Simulation summary

r²SCAN predicts that CrKCsI₄ in I4̄m2, no. 119 has a magnetic moment of 0.0 μB/atom.
r²SCAN+U predicts that V₃Fe₅O₁₂ in R3, no. 146 has a magnetic moment of 0.1 μB/atom.
r²SCAN gives Sc3CoNi2Bi3 in Imm2 a magnetic moment of 0.0 μB/atom.
r²SCAN+D3 gives MgF₂·5H₂O in Pbcn, no. 60 a magnetic moment of 0.0 μB/atom.
GGA-PBEsol gives FeTiAs in P4/nmm, no. 129 (remark: the magnetic order is undecided) a magnetic moment of 0.2 μB/atom.
r²SCAN+rVV10 predicts that Li₂MnN₂H₂ in P4̄2₁m, no. 113 has a magnetic moment of 0.0 μB/atom.
r²SCAN predicts that LiNa₂PO₄ in Pmn2₁, no. 31 has a magnetic moment of 0.0 μB/atom.
r²SCAN predicts that MgY₄O₄S₃ in R3̄m, no. 166 has a magnetic moment of 0.0 μB/atom.